compound; space group; case; functional; result
Cu2GaAlS4; I-4; (102) surface; r2SCAN+rVV10; surface energy per unit area 0.8 J/m2
Ga₂Te₂Se; Cc, monoclinic; temperature: 600, bands: hse06, carriers: electrons, doping: 19; r2SCAN's bands fitted to HSE06's (with spin-orbit coupling); band gap used in the calculation (HSE06 with spin-orbit coupling) 1.71 eV
V₃SCl₇; P3m1, trigonal; -; hybrid DFT (HSE06); computed minimum vertical gap between the valence and conduction bands 2.26 eV
Ra₄Al₂O₇; P2₁/c, monoclinic; -; DFT (r2SCAN); bulk modulus 56 GPa